Calculated properties

Q: What does HSE06 on r²SCAN geometries give for an In atom (neighbours O at 2.05, 2.07, 2.16 and 2.18 Å; nearest metal Ga at 3.03 Å; 2.17 Å from the defect) at an O vacancy (charge +1; the missing O was bonded to 1 In, 1 Ga and 1 Zn; nearest metals Ga at 1.7 Å, Zn at 2.1 Å, In at 2.2 Å, Zn at 2.8 Å and Zn at 3.0 Å) in InGaZnO4 in the amorphous state (remark: not checked against measurements; a learned potential made the glass; this method's Ga and In couplings were 30 to 70% too small in two measured radicals; the isotropic part lacks core polarization; this form is never the stable one in HSE06)?
A: The isotropic ¹¹⁵In hyperfine coupling is 354 MHz, the principal ¹¹⁵In hyperfine value (smallest in size) is 326 MHz, the principal ¹¹⁵In hyperfine value (middle in size) is 334 MHz and the principal ¹¹⁵In hyperfine value (largest in size) is 401 MHz.